First-principles data

| crystal | system | method | remark | stable charge state q at E_F = E_V (amorphous La2O3) [e] | q at E_F = E_CBM of amorphous La2O3 [e] |
|---|---|---|---|---|---|
| an O vacancy near the interface of amorphous La2O3 on amorphous SiO2 | 0.8 Å into the amorphous La2O3 from interface 2, at a site bonded to 3 La + 1 Si | r²SCAN | one site in one model; shallow levels aren't counted; the defect moves or rebonds away from this site; a nearby site is lower; a lower state of another sort isn't counted; a lower structure may be missing | 2 | 0.00 |